GGA-PBE predicts that Mo substituting for Ta in Ta2O5 (Cmmm) (1 in 8) has an a-axis length of 3.885 Å, a cell length b of 13.01 Å, a lattice parameter c of 3.918 Å, an avg. dopant–NN distance (6 neighbors) of 1.981 Å and a change in cell volume per atom of -0.084 %. GGA-PBEsol predicts that a bismuth-for-tin substitution (BiSn) in CoSn2 (I4/mcm, no. 140) (1 in 16) has an a-axis length of 6.289 Å, a lattice parameter c of 5.448 Å, an avg. dopant–NN distance (15 neighbors) of 3.160 Å and a change in cell volume per atom of 1.224 %.